Simulation summary

| formula | system | method | remark | energy relative to the polar orthorhombic Pca2_1 film [meV per formula unit] |
|---|---|---|---|---|
| polar orthorhombic (Pca21) ZrO2 with Ce on 12.5% of the cation sites | clamped to the polar phase's (001) plane at -2% biaxial strain, in its own lowest orientation, one quasi-random Zr28Ce4O64 cell | PBEsol | not checked against measurements | -23.0 |
| indium-doped ZrO2, monoclinic P21/c polymorph, 6.25% cation-site substitution, 1.56% of O sites vacant as compensation | on a (001) polar-phase template at +2% epitaxial strain, in its own energetically favored orientation, one Zr30In2O63 quasirandom configuration | r2SCAN | not checked against measurements | -78.9 |
| gallium-doped ZrO2, monoclinic P21/c polymorph, 6.25% cation-site substitution, 1.56% of O sites vacant as compensation | on a (111) polar-phase template at +2% epitaxial strain, in its own energetically favored orientation, one Zr30Ga2O63 quasirandom configuration | LDA | not checked against measurements | 5.0 |
| Al+Ta co-substituted HfO2 with the tetragonal P42/nmc structure (cation-site fractions: 6.25% Al, 6.25% Ta) | on a (001) polar-phase template at -2% epitaxial strain, in its own energetically favored orientation, one Hf28Al2Ta2O64 quasirandom configuration | LDA | the same calculation in r2SCAN+rVV10 missed its lab check; the tetragonal cell is distorted, and is tetragonal only on average | 17.9 |
| tetragonal (P42/nmc) HfO2 with Ce on 12.5% of the cation sites | clamped to the polar phase's (111) plane at +2% biaxial strain, in its own lowest orientation, one quasi-random Hf28Ce4O64 cell | LDA | the same calculation in r2SCAN+rVV10 missed its lab check; the tetragonal cell is distorted, and is tetragonal only on average | 17.4 |
| antipolar orthorhombic (Pbca) HfO2 with La on 6.25% of the cation sites and Ta on 6.25% of the cation sites | clamped to the polar phase's (001) plane at 0% biaxial strain, in its own lowest orientation, one quasi-random Hf28La2Ta2O64 cell | HSE06 on r2SCAN+rVV10 geometries | not checked against measurements | -9.1 |
| La-substituted Pbca HfO2 (antipolar orthorhombic), La/(all cations) = 6.25%, compensating O vacancy site fraction = 1.56% | on a (111) polar-phase template at -3% epitaxial strain, in its own energetically favored orientation, one Hf30La2O63 quasirandom configuration | r2SCAN+rVV10 | not checked against measurements | -5.4 |
| monoclinic (P21/c) ZrO2 with Ti on 12.5% of the cation sites | clamped to the polar phase's (111) plane at 0% biaxial strain, in its own lowest orientation, one quasi-random Zr28Ti4O64 cell | PBEsol | not checked against measurements; the monoclinic phase is strongly distorted | 14.6 |
| scandium-doped HfO2, monoclinic P21/c polymorph, 6.25% cation-site substitution, 1.56% of O sites vacant as compensation | on a (111) polar-phase template at -2% epitaxial strain, in its own energetically favored orientation, one Hf30Sc2O63 quasirandom configuration | HSE06 on r2SCAN+rVV10 geometries | not checked against measurements; the monoclinic phase is strongly distorted | -26.1 |
| orthorhombic (oIII, Pca2_1) Hf0.5Zr0.5O2 with 1.56% of its oxygen sites left vacant without charge compensation | on a (111) polar-phase template at 0% epitaxial strain, in its own energetically favored orientation, one Hf16Zr16O63 quasirandom configuration | LDA | not checked against measurements | 0.0 |
| antipolar orthorhombic (Pbca) Hf0.5Zr0.5O2 with Ba on 3.12% of the cation sites and compensating vacancies on 1.56% of the O sites | clamped to the polar phase's (001) plane at +3% biaxial strain, in its own lowest orientation, one quasi-random Zr16Hf15BaO63 cell | PBEsol | not checked against measurements | -33.8 |
| Ba-substituted Pbca Hf0.5Zr0.5O2 (antipolar orthorhombic), Ba/(all cations) = 6.25%, compensating O vacancy site fraction = 3.12% | on a (111) polar-phase template at 0% epitaxial strain, in its own energetically favored orientation, one Hf15Zr15Ba2O62 quasirandom configuration | LDA | not checked against measurements | -23.4 |